DFT (PBEsol) run on ordered Mo0.5W0.5O3 [P4mm] (remark: doubtful: the cell and its end members may not have kept one structure) finished: energy of mixing from WO3 and MoO3 in the P4/nmm structure = 3.287 meV/atom